We ran PET-OMAD-S (machine-learned potential) on Sc4AsTeSe3 (space group P-1) (P-1 order with 44% unlike pairs) and found that its Hill shear modulus is 40.46 GPa, its isotropic Young's modulus in the Voigt–Reuss–Hill (VRH) scheme is 99.14 GPa, its ω_max(Γ) of the simulation cell is 269.9 cm-1, its energy relative to the ordered Cm structure is -8.089 meV/atom, its Poisson's ratio (Voigt–Reuss–Hill average) is 0.225 and its vL (polycrystal) is 4.749 km/s.
When Ir5Ni2Si2Ge2 (space group P3m1) is calculated with PBEsol, the cell volume per atom is 13.8 Å^3/atom.
When cubic PdPt3Al8 (space group Pm-3m, no. 221) is calculated with PBEsol, the formation enthalpy is -0.82 eV/atom.
When monoclinic FeCo4Ga (space group C2/m, no. 12) is calculated with MACE-MPA-0 (machine-learned potential), the incompressibility is 188 GPa.
When monoclinic Cd4HfSiO8 (space group P2/m, no. 10) is calculated with SevenNet-l3i5+D3(BJ) (machine-learned potential) (remark: without LO-TO splitting), the highest phonon wavenumber at q = 0 (without LO–TO splitting) is 764 cm-1.
We ran HSE06+D3(BJ) on monoclinic MoF5 (space group C2/m, no. 12) and found that its calculated band gap is 2.04 eV.
We ran r²SCAN on tetragonal Ti2Nb3Cu5 (space group P4/mmm, no. 123) and found that its incompressibility is 159 GPa.
When rhombohedral Ga2AlB2P5 (space group R3m, no. 160) (R3m ordered phase, 36% dissimilar pairs) is calculated with HSE06, the calculated band gap is 1.47 eV.
We ran r²SCAN on FePtPdNi (space group P2/m) and found that its magnetization M is 1.16 μB/atom.
We ran PET-OMAD-S (machine-learned potential) on orthorhombic B4AlP3As2 (space group Imm2, no. 44) (remark: without LO-TO splitting) and found that its highest phonon wavenumber at q = 0 (without LO–TO splitting) is 744 cm-1.
We ran TASK on hexagonal GaBr2I (space group P63/mmc, no. 194) and found that its calculated smallest direct gap is 1.819 eV.
We ran r²SCAN on cubic HfMnAuRh (space group F-43m, no. 216) (lattice parameters set to HfMnIrRh values) and found that its incompressibility is 220 GPa.
We ran PET-MAD-S 1.6 (machine-learned potential) on trigonal Nb10Ga7 (space group P-31m, no. 162) and found that its cell volume per atom is 16.9 Å^3/atom.
When cubic Ba2AlNbO6 (space group Fm-3m, no. 225) is calculated with SevenNet-l3i5+D3(BJ) (machine-learned potential), the vL (polycrystal) is 6.766 km/s, the transverse wave speed cT in a polycrystalline solid is 3.815 km/s and the ΘD (elastic) is 538.7 K.
When cubic Sr2LuFeO6 (space group Fm-3m, no. 225) is calculated with HSE06, the formation enthalpy is -2.47 eV/atom.
When tetragonal Hf2TiRu (space group P4/mmm, no. 123) is calculated with r²SCAN, the electronic density of states near the Fermi level (within about 0.2 eV) is 1.181 states/eV per atom, the Fermi-surface average of vF is 3.026 10⁵ m/s, the Hill shear modulus is 67.19 GPa, the isotropic Young's modulus in the Voigt–Reuss–Hill (VRH) scheme is 174.4 GPa, the elastic constant C11 is 268.0 GPa and the elastic constant C12 is 81.97 GPa.